With PBE, we obtain for Mg2TeSe in P-6m2 a heat of formation of -1.0 eV atom⁻¹.
With PBE, we obtain for cubic TiZrSrBaO6 in #216 an average volume per atom of 14 A^3/atom.
With HSE06@PBE, we obtain for cubic CdSe in #216 (with the lattice vectors of CdS) a calculated direct band gap of 1.699 eV. In the lab, unstrained CdSe (zincblende, F-43m) shows a band gap of 1.7 eV (300 K).
Calculations on monoclinic V3TiO8 in #10 (+1% equibiaxial strain in (001), other strain components zero) with LDA yield a net magnetization of 0.2 μB per atom.
Calculations on hexagonal MoNb3S8 in #187 with TPSS (remark: doubtful) yield a DOS near EF (about ±0.4 eV) of 0.522 states/eV per atom.
With PBEsol, we obtain for rhombohedral Mo4W2TaTi in #166 (ε_biax = +1% in the (0001) plane) a DOS near EF (about ±0.2 eV) of 0.621 states/eV per atom, an E_strained − E_unstrained of 3.414 meV atom⁻¹ and a half-trace of the in-plane stress tensor (compression negative) of 3.683 GPa.
Calculations on Co2S2O9 in Fdd2 with PBE+U yield an average volume per atom of 13 A^3/atom.
With PBEsol, we obtain for cubic NbZrPb2O6 in #225 (ε_biax = +2.4% in the (001) plane) a mass per unit volume of 8.145 g/cm^3, an average nearest-neighbour interatomic distance of 2.198 Å, a d_min(Zr–first shell) of 2.059 Å, a maximum first-shell Zr–neighbour separation r_max of 2.143 Å and an out-of-plane strain normal to (001) of -1.379 %.
Calculations on trigonal Bi2Lu2AsCl in #156 with PBE+D3(BJ) yield an average volume per atom of 27 A^3/atom.
Calculations on trigonal TlKI2 in #164 with MACE-MPA-0 (machine-learned potential) yield a bulk elastic modulus of 11 GPa.
Calculations on Li2TaVO6 in R-3 (on the lattice of Li2TaAsO6) with RPBE yield a calculated direct band gap of 1.536 eV.
With PBE, we obtain for a two-dimensional crystal of Pb2SSe a calculated energy band gap of 1.3 eV.
With PET-OMat-S (machine-learned potential), we obtain for MnZnS2 in P-3m1 (remark: not the ground state) a bulk elastic modulus of 78 GPa.
Calculations on Pb3O2S in P-3m1 with MACE-MPA-0 (machine-learned potential) yield a heat of formation of -0.8 eV atom⁻¹.
With LAK, we obtain for monoclinic Mn5CdSe6 in #12 (remark: not the ground state; doubtful: it includes the strain energy of another functional's geometry) a heat of formation of -0.8 eV atom⁻¹.
With r2SCAN, we obtain for Mn2FeNi in P2/m a DOS near EF (about ±0.2 eV) of 0.778 states/eV per atom, an average band velocity magnitude at EF of 3.251 10⁵ m/s, a DOS spin polarization near EF of -57.95 % and a largest local spin magnetic moment μ_spin of 3.656 μB.